| compound | system | method | remark | decimal logarithm of the permeability P (mol m⁻¹ s⁻¹ Pa⁻¹) of that simulation cell in the dilute-gas limit at 200 °C | decimal logarithm of the permeability P (mol m⁻¹ s⁻¹ Pa⁻¹) of that simulation cell in the dilute-gas limit at 400 °C | decimal logarithm of the permeability P (mol m⁻¹ s⁻¹ Pa⁻¹) of that simulation cell in the dilute-gas limit at 900 °C |
|---|---|---|---|---|---|---|
| amorphous SiO₂ structure of typical density obtained via bond-switching moves | one H2O molecule, at one cell's bottleneck, in a ring of 7 Si and 7 O atoms, centred 2.33 Å from the nearest atom of the undisturbed glass, closest contact H to O 1.80 Å | transition-state theory on r2SCAN+rVV10 | not checked against measurements; the glass is a bond-switching model; uncertain by an order of magnitude or more; a real film may be far more permeable | -19.0 | -17.8 | -16.5 |